Computed values

indium niobate (InNbO4) [P2/c, No. 13], tellurium substitutional on indium (Te_In), 1-in-4 replacement by GGA-PBEsol → net spin magnetization integrated over the cell 0.968 μ_B, max. atomic spin moment ms 0.138 μ_B
monoclinic Cu2SiS3, bismuth substitutional on silicon (Bi_Si), 1-in-6 replacement by PET-MAD-S 1.6 (machine-learned potential) → substitution energy E_sub 1.73 eV
Mg2Zn3SSe4 (100) surface [Imm2, No. 44], 8.0 Å thick layer by HSE → calculated band gap 3.22 eV
SrGd2O4 [Fd-3m, No. 227], lead substitutional on strontium (Pb_Sr), 1-in-4 replacement by GGA-PBEsol → net spin magnetization integrated over the cell 56 μ_B, max. atomic spin moment ms 6.851 μ_B
In3N2P [P1], neutral N interstitial, 24-atom cell by PBE0 (remark: doubtful: the moment doesn't fit the electron count, so bands are partly filled on this k-mesh) → calculated energy separation between the highest filled and lowest empty states 0.000 eV, net spin magnetization integrated over the cell 1.25 μ_B, max. atomic spin moment ms 0.300 μ_B
Ag4CdGe2S7 [Cc, No. 9], nickel substitutional on silver (Ni_Ag) (site 4 of 4), 1-in-8 replacement by r²SCAN → calculated maximum gap around the Fermi energy 0.397 eV, calculated energy separation between the highest filled and lowest empty states 0.397 eV
boron monoselenide (BSe) [R3m, No. 160], sheet, number of layers: 4 by PBEsol+D3(BJ) → E_vac − E_CBM 2.76 eV
Hf2TaSe3Te3 [Cm], sheet, 1 layer by TM → work function φ 4.70 eV
4H(b)-tantalum diselenide, ruthenium substitutional on tantalum (Ru_Ta) (site 2 of 2), 1-in-12 replacement by PBEsol+DMFT → maximum long-time d-shell magnetic moment in the paramagnetic phase 0.000 μ_B, largest instantaneous d-shell moment m_inst 1.519 μ_B
Ag3Hg [Pm-3m, No. 221], tin substitutional on mercury (Sn_Hg), 1-in-8 replacement by OFR2 → density of states within about 0.4 eV of the Fermi energy 0.274 states/eV per atom
tin sesquiselenide (Sn2Se3) [P-3m1, No. 164], sheet, number of layers: 2 by HSE06+D3(BJ) → density of states within about 0.2 eV of the Fermi energy 0.317 states/eV per atom
GaAlSb2 (110) surface [Pca21, No. 29], 10.6 Å thick layer by GGA-PBEsol → E_vac − E_CBM 4.25 eV
In4PAs2Sb [I-42m], (100) surface, 12.3 Å film by DFT-LDA → E_vac − E_CBM 4.65 eV
CoAg3Cu2 [C2/m, No. 12] by r2SCAN+rVV10 → net magnetic moment μ 0.32 μB per atom
SrCa2Mg2Ga2 [R-3m], (11-20) surface, 7.3 Å film by r²SCAN → surface energy per unit area 0.77 J/m2
BaZrN2, (100) film, t ≈ 10 Å, outermost Ba atoms replaced with Sr by sX-LDA → calculated Eg (direct) 1.672 eV
SnPt2STe4Se [Cm] by GGA-PBEsol (remark: doubtful) → lattice constant c 5.384 Å
NpFe2Ge2 [I4/mmm] by r2SCAN+SOC → density of states within about 0.2 eV of the Fermi energy 1.094 states/eV per atom, max. atomic spin moment ms 3.414 μ_B, maximum on-site orbital magnetic moment (absolute value) 1.620 μ_B
AgCuF6 [R-3, No. 148] by r2SCAN+rVV10 → max. atomic spin moment ms 1.088 μ_B
Ag2SnSiTe4 [Fmm2, No. 42], neutral tin self-interstitial (Sn_i), 32-atom host supercell by HSE → calculated maximum gap around the Fermi energy 0.622 eV, calculated energy separation between the highest filled and lowest empty states 0.622 eV
CdHgGeSiP4 [I-4, No. 82] by GGA-PBEsol → second-order elastic constant C33 106.5 GPa, second-order elastic constant C44 52.67 GPa, Γ-point frequency of the computational cell's topmost phonon branch 457.1 1/cm, excess enthalpy over a mechanical mixture of I-4 Cd2GeSiP4 and I-4 Hg2GeSiP4 -0.003 meV/atom, VRH Poisson's ratio 0.285, polycrystalline longitudinal elastic wave velocity vl 5.040 km/s
Au5GaSn4 [P1], neutral Sn-on-Au antisite (site 5 of 5), 30-atom cell by r²SCAN → density of states within about 0.4 eV of the Fermi energy 0.376 states/eV per atom
Sc4AuZn3 [P4/mmm, No. 123], magnesium substitutional on zinc (Mg_Zn) (site 3 of 3), 1-in-12 replacement by r²SCAN → substitution energy E_sub 0.84 eV
Mg4SnSiO8 [C2/m, No. 12], neutral oxygen self-interstitial (O_i), 28-atom cell, chemical potentials of the pure elements by MACE-MPA-0 (machine-learned potential) → formation enthalpy 1.16 eV
Ca3Zn4 (010) surface [Immm, No. 71], 8.8 Å thick layer by r2SCAN+rVV10 → surface energy per unit area 1.00 J/m2
FrNbF6 (11-20) surface [R-3, No. 148], 4.1 Å thick layer by HSEsol → calculated band gap 7.59 eV
Sn4PtS3Se7 [Cm, No. 8], sheet, 1 monolayer by HSE (remark: doubtful) → valence band maximum below the vacuum level 6.53 eV
WHg2TlF6 [Immm, No. 71] by r²SCAN → density of states within about 0.2 eV of the Fermi energy 1.553 states/eV per atom
Cu2Sn3 (0001) surface [P63/mmc, No. 194], 12.6 Å thick layer by GGA-PBEsol → work function φ 4.18 eV
KPO2H2 [C2/c, No. 15], arsenic substitutional on phosphorus (As_P), 1-in-4 replacement by HSE → calculated maximum gap around the Fermi energy 6.560 eV, calculated energy separation between the highest filled and lowest empty states 6.560 eV
BiSb3O2S4 [Cm, No. 8] by vdW-DF3-opt1 (remark: doubtful: it includes the strain energy of another functional's geometry) → excess enthalpy over a mechanical mixture of C2/m Bi2OS2 and C2/m Sb2OS2 15.02 meV/atom
Y10In3Te3 [P-62m, No. 189], neutral indium-on-yttrium antisite (In_Y) (next to 2 In, 3 Te and 10 Y), 32-atom cell, chemical potentials of the pure elements by HSE (remark: doubtful: it includes the strain energy of another functional's geometry) → formation enthalpy 1.29 eV